Calculations on an O atom (bonded to 3 In and 1 Ga; 3.71 Å from the defect) at interstitial H (charge -1; as a hydroxyl; nearest metals In at 2.8 Å, In at 2.8 Å, In at 3.0 Å, In at 3.0 Å and In at 3.2 Å) in amorphous oxide of In and Ga in the atomic ratio 2:1 with LAK on r2SCAN geometries (remark: such values missed their lab check; a learned potential made the glass; metals trap two of the electrons, and in HSE06 such forms are almost never as stable as charge +1; includes a lasting rearrangement of the glass) yield a quadrupole coupling C_Q of ¹⁷O of 1.16 MHz.
Calculations on an O atom (bonded to 2 Ga and 2 Zn at 1.91 to 2.01 Å) in amorphous oxide of Ga and Zn in the atomic ratio 1:1 (defect-free, quenched sample 8) with LAK on r2SCAN geometries (remark: such values missed their lab check; a learned potential made the glass; the sign means little, as η is near 1) yield a quadrupole coupling C_Q of ¹⁷O of 1.84 MHz.
Calculations on an O atom (bonded to 1 In, 1 Ga and 2 Zn; 3.49 Å from the defect) at interstitial H (charge -1; as H on metal; nearest metals Zn at 1.6 Å, Zn at 1.7 Å, Zn at 2.8 Å, Zn at 2.8 Å and Ga at 3.0 Å) in In-Ga-Zn oxide (amorphous, 2:1:3 metal atomic ratio) with r²SCAN (remark: such values missed their lab check; a learned potential made the glass; usually not the lowest form at this charge) yield a quadrupole coupling C_Q of ¹⁷O of 3.40 MHz and a field-gradient asymmetry η of 0.56.
With r²SCAN, we obtain for an O atom (bonded to 1 Ga and 3 Zn; 3.73 Å from the defect) at an O vacancy (charge +2; the missing O was bonded to 1 Ga and 3 Zn; nearest metals Ga at 1.8 Å, Zn at 2.2 Å, Zn at 2.3 Å, Zn at 2.3 Å and Zn at 3.1 Å) in amorphous oxide of Ga and Zn in the atomic ratio 1:2 (remark: such values missed their lab check; a learned potential made the glass) a quadrupole coupling C_Q of ¹⁷O of 2.36 MHz and a field-gradient asymmetry η of 0.64.
With HSE06 on r2SCAN geometries, we obtain for an O atom (bonded to 3 Ga; 2.43 Å from the defect) at interstitial H (charge -1; as H on metal; nearest metals Ga at 1.6 Å, Ga at 1.7 Å, Ga at 2.7 Å, Ga at 3.1 Å and Ga at 3.1 Å) in amorphous In-Ga oxide (In:Ga = 1:5) (remark: such values missed their lab check; a learned potential made the glass; usually not the lowest form at this charge) a quadrupole coupling C_Q of ¹⁷O of 6.76 MHz.
With HSE06 on r2SCAN geometries, we obtain for an O atom (bonded to 2 In, 1 Ga and 1 Zn; 3.20 Å from the defect) at an O vacancy (charge +2; the missing O was bonded to 1 In and 3 Zn; nearest metals Zn at 2.2 Å, In at 2.3 Å, Zn at 2.3 Å, Zn at 2.9 Å and Zn at 3.7 Å) in In-Ga-Zn oxide (amorphous, 5:1:6 metal atomic ratio) (remark: such values missed their lab check; a learned potential made the glass; includes a lasting rearrangement of the glass) a quadrupole coupling C_Q of ¹⁷O of -1.63 MHz.
With HSE06 on r2SCAN geometries, we obtain for an O atom (bonded to 3 In; 3.58 Å from the defect) at an O vacancy (charge +2; the missing O was bonded to 2 In and 2 Ga; nearest metals Ga at 2.3 Å, In at 2.4 Å, Ga at 2.4 Å, In at 2.4 Å and Ga at 3.3 Å) in amorphous oxide of In and Ga in the atomic ratio 1:2 (remark: such values missed their lab check; a learned potential made the glass) a quadrupole coupling C_Q of ¹⁷O of 6.23 MHz.
With HSE06 on r2SCAN geometries, we obtain for an O atom (bonded to 3 In; 2.90 Å from the defect) at an O vacancy holding one H (charge +1; as H on metal; the missing O was bonded to 4 In; nearest metals In at 2.0 Å, In at 2.4 Å, In at 2.5 Å, In at 2.7 Å and Zn at 3.1 Å) in amorphous In-Zn oxide (In:Zn = 5:1) (remark: such values missed their lab check; a learned potential made the glass) a quadrupole coupling C_Q of ¹⁷O of 2.97 MHz.
With r²SCAN, we obtain for an O atom (bonded to 2 In and 2 Zn; 3.31 Å from the defect) at an O vacancy (charge +2; the missing O was bonded to 3 In and 1 Zn; nearest metals In at 2.5 Å, In at 2.6 Å, Zn at 2.7 Å, In at 2.9 Å and In at 3.4 Å) in In-Ga-Zn oxide (amorphous, 3:1:1 metal atomic ratio) (remark: such values missed their lab check; a learned potential made the glass; the sign means little, as η is near 1) a quadrupole coupling C_Q of ¹⁷O of -2.06 MHz and a field-gradient asymmetry η of 0.91.
Calculations on an O atom (bonded to 2 In and 2 Zn; 3.05 Å from the defect) at interstitial H (charge -1; as H on metal; nearest metals Zn at 1.7 Å, Zn at 1.7 Å, Zn at 2.1 Å, In at 3.4 Å and Zn at 3.5 Å) in amorphous oxide of In and Zn in the atomic ratio 1:1 with r²SCAN (remark: such values missed their lab check; a learned potential made the glass; usually not the lowest form at this charge; includes a lasting rearrangement of the glass; the sign means little, as η is near 1) yield a quadrupole coupling C_Q of ¹⁷O of 1.95 MHz and a field-gradient asymmetry η of 0.90.
With r2SCAN with semicore states, we obtain for an O atom (bonded to 2 Ga and 1 Zn at 1.83 to 1.99 Å) in amorphous oxide of Ga and Zn in the atomic ratio 5:1 (defect-free, quenched sample 4) (remark: such values missed their lab check; a learned potential made the glass) a quadrupole coupling C_Q of ¹⁷O of 5.50 MHz.
Calculations on an O atom (bonded to 4 In; 3.13 Å from the defect) at an O vacancy holding one H (charge +1; as H on metal; the missing O was bonded to 4 In; nearest metals In at 2.1 Å, In at 2.2 Å, In at 2.3 Å, In at 2.8 Å and In at 3.8 Å) in In-Ga-Zn oxide (amorphous, 4:1:1 metal atomic ratio) with r²SCAN (remark: such values missed their lab check; a learned potential made the glass; the sign means little, as η is near 1) yield a quadrupole coupling C_Q of ¹⁷O of 2.64 MHz and a field-gradient asymmetry η of 0.97.